Calculated properties

We ran HSE06 on r2SCAN geometries on a Ga atom (neighbours O at 1.81, 1.88, 1.92, 2.04 and 2.08 Å; nearest metal Ga at 2.88 Å; 4.88 Å from the defect) at an O vacancy (charge +1; the missing O was bonded to 2 Ga and 1 Zn; nearest metals Ga at 1.6 Å, Ga at 2.0 Å, Zn at 2.4 Å, Zn at 3.1 Å and Zn at 3.2 Å) in a-GaZnO (Ga:Zn = 1:1) (remark: not checked against measurements; a learned potential made the glass; this method's Ga and In couplings were 30 to 70% too small in two measured radicals; the isotropic part lacks core polarization; this form is never the stable one in HSE06) and found that its isotropic ⁶⁹Ga hyperfine coupling is 35.2 MHz, its principal ⁶⁹Ga hyperfine value (smallest in size) is 32.0 MHz, its principal ⁶⁹Ga hyperfine value (middle in size) is 32.5 MHz and its principal ⁶⁹Ga hyperfine value (largest in size) is 41.0 MHz.